Simulation summary

CHGNet 0.3.0 (machine-learned potential) predicts that HMnOI (Pmc2₁) ((010) plane strained biaxially by -1%) has a mean atomic volume of 18.2 Å³/atom. HSE06 gives PbHfN₂ (P4/nmm) (remark: doubtful: two programs disagree under PBEsol) a computed Eg of 1.27 eV. r2SCAN gives Cu2HgSiSeTe3 (Cm) a density of 6.376 g/cc, a nearest-neighbor distance averaged over all atoms of 2.494 angstrom, an a of 8.560 angstrom, a length of lattice vector b of 8.587 angstrom, a c lattice constant of 7.162 angstrom and a β (conventional cell) of 126.0 deg. r2SCAN predicts that SbB₂NAs₂ (Imm2) (at a pressure of 3 GPa) has an average DOS within approximately ±0.2 eV of the Fermi level of 0.219 states/eV per atom. PBEsol+D3(BJ) predicts that Sr4CuAuSb2 (P4/mmm) has a wavenumber of the lowest-lying optical phonon at the Brillouin zone centre (negative if imaginary) of 39.32 cm^-1. r2SCAN gives Mn₂TaS₄ (C2/m) (remark: doubtful: it relaxed to a cell whose proportions differ from the given one's by over 8%) a heat of formation of -1.04 eV atom⁻¹. TASK predicts that BaAl₂Ga₂O₇ (P6₃/m) (at a pressure of 4.5 GPa) has a computed minimum vertical band gap of 6.644 eV. r2SCAN predicts that Ta2Nb4As3P3 (Cm) has a mean atomic volume of 16.7 Å³/atom. PBEsol predicts that UAsSe (P4/nmm) has an average DOS within approximately ±0.2 eV of the Fermi level of 1.927 states/eV per atom, a spin polarization P close to the Fermi level of 81.72 %, a modulus of rigidity (Hill average) of 51.51 GPa, a Young's modulus (Voigt–Reuss–Hill average) of 131.6 GPa, an elastic tensor component C11 of 159.5 GPa and an elastic tensor component C12 of 114.2 GPa. PBEsol predicts that BaCaTe₂ (P4/mmm) has a modulus of rigidity (Hill average) of 20.09 GPa, a Young's modulus (Voigt–Reuss–Hill average) of 50.68 GPa, an elastic tensor component C11 of 60.80 GPa, an elastic tensor component C12 of 34.88 GPa and an elastic tensor component C13 of 10.49 GPa. r2SCAN predicts that FeB₂ (P6/mmm) (fixed AlB₂ cell) has a compression modulus of 189 GPa. r2SCAN predicts that InAl5P2Sb4 (Cm) has an electron effective mass m* of 0.17 mₑ.